Calculated properties

When the RhH(CO)$_{4}$/CH$_{3}$OH thermal ALD process for Rh on Rh(111) (doses: 10 Pa for 2 s then 100 Pa for 10 s, with 5 s purges) is calculated with a mean-field microkinetic model on optB88-vdW//rev-vdW-DF2 (worse than guessing on published processes) (remark: this model missed its lab check; the model has no sink for the precursor's carbon, so any that stays limits growth), the T$_{min}$ of the ALD window (scan range 50–400 °C) is 50 °C.